DFT results

r2SCAN, against HSE06's band edges gives As_i in Al2Si2O7 (C2/c) a depth of the donor charge transition level from the CBM of 3.47 eV, an acceptor ionization energy of 5.37 eV and a deepest defect level measured from the nearest band edge of 3.47 eV.

r2SCAN, against HSE06's band edges gives Ga on Ge's site in Ba5Ge2N6 (C2/c) a depth of the donor charge transition level from the CBM of 1.42 eV, an acceptor ionization energy of 0.84 eV and a deepest defect level measured from the nearest band edge of 0.84 eV.

r2SCAN, against HSE06's band edges gives Co_Al in S12A7 (Sr12Al14O33) (I-4) a depth of the donor charge transition level from the CBM of 2.32 eV, an acceptor ionization energy of 1.61 eV, a deepest defect level measured from the nearest band edge of 1.23 eV, a defect emission peak energy of 0.00 eV and a classical capture barrier of 0.00 eV.

r2SCAN+rVV10, against HSE06's band edges gives interstitial Zn in Sr4Bi2O (I4mm) a depth of the donor charge transition level from the CBM of 0.57 eV and a deepest defect level measured from the nearest band edge of 0.66 eV.

r2SCAN, against HSE06's band edges gives Se_i in Gd2S3-type yttrium oxide a depth of the donor charge transition level from the CBM of 2.31 eV, an acceptor ionization energy of 2.30 eV and a deepest defect level measured from the nearest band edge of 1.98 eV.

r2SCAN, against HSE06's band edges predicts that O_i in CdZn3Se4 (P-43m) has a depth of the donor charge transition level from the CBM of 1.86 eV, an acceptor ionization energy of 1.46 eV and a deepest defect level measured from the nearest band edge of 0.64 eV.

a hydrogen-like model (on r2SCAN's band mass) predicts that Al_i in 10H-silicon carbide (P3m1) (remark: a hydrogen-like estimate) has a depth of the donor charge transition level from the CBM of 0.07 eV.

r2SCAN, against HSE06's band edges gives Ag_i in calciotantite (CaTa4O11) a depth of the donor charge transition level from the CBM of 0.08 eV and a deepest defect level measured from the nearest band edge of 0.88 eV.

r2SCAN, against HSE06's band edges gives Pt_Ga in lanthanum gallium garnet (La3Ga5O12) (Ia-3d) a depth of the donor charge transition level from the CBM of 1.40 eV, an acceptor ionization energy of 3.66 eV and a deepest defect level measured from the nearest band edge of 1.40 eV.

a hydrogen-like model (on r2SCAN's band mass) predicts that Li_i in Ga4SnO8 (C2/m) (remark: a hydrogen-like estimate) has a depth of the donor charge transition level from the CBM of 0.04 eV and a deepest defect level measured from the nearest band edge of 0.04 eV.

r2SCAN, against HSE06's band edges predicts that Rh_Ti in Ti2ON2 (P1) has a depth of the donor charge transition level from the CBM of 1.20 eV, an acceptor ionization energy of 1.17 eV and a deepest defect level measured from the nearest band edge of 0.93 eV.

a hydrogen-like model (on r2SCAN's band mass) gives Mg_i in orthorhombic calcium titanate (Pnma) (remark: a hydrogen-like estimate) a depth of the donor charge transition level from the CBM of 0.00 eV and a deepest defect level measured from the nearest band edge of 0.00 eV.

r2SCAN+rVV10, against HSE06's band edges predicts that Sn on Sb's site in Sb8Se9S3 (P-1) has a depth of the donor charge transition level from the CBM of 0.95 eV, an acceptor ionization energy of 0.54 eV and a deepest defect level measured from the nearest band edge of 0.54 eV.

r2SCAN, against HSE06's band edges predicts that Pb_Al in Sr2Al2O5 (Ima2) has a depth of the donor charge transition level from the CBM of 2.64 eV, an acceptor ionization energy of 1.93 eV and a deepest defect level measured from the nearest band edge of 1.93 eV.

r2SCAN, against HSE06's band edges gives Ni on Mn's site in 8-MnP4 (C2/c) a depth of the donor charge transition level from the CBM of 0.78 eV, an acceptor ionization energy of 1.28 eV, a deepest defect level measured from the nearest band edge of 0.78 eV, a defect emission peak energy of 0.77 eV and a classical capture barrier of 1.49 eV.

r2SCAN, against HSE06's band edges gives Cr_Al in monoclinic aluminum niobate (C2/m) a depth of the donor charge transition level from the CBM of 3.02 eV and a deepest defect level measured from the nearest band edge of 2.10 eV.

r2SCAN, against HSE06's band edges gives N_S in Li3PaS4 (P2/c) a depth of the donor charge transition level from the CBM of 1.51 eV, an acceptor ionization energy of 1.27 eV, a defect emission peak energy of 1.28 eV and a classical capture barrier of 0.67 eV.

r2SCAN, against HSE06's band edges predicts that Be_i in GeSiO4 (P3121) has a depth of the donor charge transition level from the CBM of 2.87 eV and a deepest defect level measured from the nearest band edge of 2.87 eV.

r2SCAN, against HSE06's band edges predicts that Co_i in disilicon dinitride oxide (Si2ON2) (Cmc21) has a depth of the donor charge transition level from the CBM of 2.19 eV, an acceptor ionization energy of 4.50 eV and a deepest defect level measured from the nearest band edge of 2.19 eV.

a hydrogen-like model (on r2SCAN's band mass) predicts that Mo on Cu's site in Cu2HgGeSeS3 (Cm) (remark: a hydrogen-like estimate) has a depth of the donor charge transition level from the CBM of 0.01 eV.

r2SCAN, against HSE06's band edges predicts that Rh_Si in monoclinic Cu2SiS3 (Cc) has a depth of the donor charge transition level from the CBM of 1.64 eV, an acceptor ionization energy of 1.30 eV, a deepest defect level measured from the nearest band edge of 1.15 eV, a defect emission peak energy of 1.21 eV and a classical capture barrier of 4.03 eV.

r2SCAN, against HSE06's band edges gives H_i in CuInSnSe4 (I-4) a depth of the donor charge transition level from the CBM of 0.17 eV, a deepest defect level measured from the nearest band edge of 0.17 eV, an acceptor ionization energy of 1.14 eV and a defect formation energy of interstitial hydrogen in the +1 charge state for EF at the top of the valence band of 0.61 eV.

r2SCAN, against HSE06's band edges gives Mn_Ga in ZnGaAlO4 (Imma) a depth of the donor charge transition level from the CBM of 2.05 eV, an acceptor ionization energy of 4.09 eV and a deepest defect level measured from the nearest band edge of 2.05 eV.

a hydrogen-like model (on r2SCAN's band mass) gives Li_i in AgGeSiP3 (Cm) (remark: a hydrogen-like estimate) a depth of the donor charge transition level from the CBM of 0.02 eV and a deepest defect level measured from the nearest band edge of 0.02 eV.